Calculated properties

## AgIr₂Cu₂₁ [P2/m, No. 10]
PET-MAD-S 1.6 (machine-learned potential) results
E_form: 0.06 eV per atom

## RuWO₅ [Pmma, No. 51]
hybrid DFT (HSE06) results
remark: doubtful: it includes the strain energy of another functional's geometry
E_form: -1.47 eV per atom

## Ba3Mg2 [P4/mmm]
N12 results
remark: doubtful: it includes the strain energy of another functional's geometry
E_form: 0.00 eV per atom

## Ag5In4 [P-1]
PET-OMAD-S (machine-learned potential) results
remark: doubtful
E_form: -0.02 eV per atom

## Cs₂AgGaCl₆ [Fm3̄m, No. 225]
hybrid DFT (HSE06) results
E_form: -1.49 eV per atom

## Nb₅VW₄ [P4/mmm, No. 123]
SevenNet-0 (machine-learned potential) results
E_form: -0.10 eV per atom

## Au4AgSn [C2/m]
hybrid DFT (HSE06) results
remark: doubtful: it includes the strain energy of another functional's geometry
E_form: -0.06 eV per atom

## CoRuNi₂Si₂ [Pmn2₁, No. 31]
DFT-PBEsol results
E_form: -0.55 eV per atom